Calculated properties

cubic KBaZrNbO$_{6}$ (F$\bar{4}$3m, cubic) (under biaxial strain of -0.8% in the (001) plane) was studied in DFT (PBEsol), where its mean electron effective mass equals 0.47 electron masses. trigonal rubidium hexafluorostannate(IV) (Rb$_{2}$SnF$_{6}$) (P$\bar{3}$, trigonal) ([0001]–[1$\bar{1}$00] shear strain: +3.6%) was studied in DFT (PBE), where its energy relative to the unstrained cell equals 0.493 meV/atom and its shear stress equals 0.237 GPa.